Ba2Y2LiAg3 in I4mm, -0.5% axial strain in the [001] direction by SOGGA11 -> calculated band gap 0.0 eV
CaYPd4In2 in P-6m2 by SCAN -> calculated band gap 0.0 eV
Rb2CaThO4 in P2/m, +2.4% biaxial strain parallel to (010) by HISS -> calculated band gap 5.1 eV
Cu3PS4 (copper thiophosphate) in Pmn2_1 by MS0 -> calculated band gap 1.6 eV
LaCoH6 in R-3m, -1% biaxial strain parallel to (0001) by PBE0 -> calculated band gap 3.8 eV
GaB3N4 in P-43m by HSE06 -> calculated band gap 5.0 eV
YAlN2 in P3m1, +1.5% uniaxial strain along [1-100] by PBEsol -> calculated band gap 1.8 eV
Y3Ag2 in Cmmm by HSE06 -> calculated band gap 0.0 eV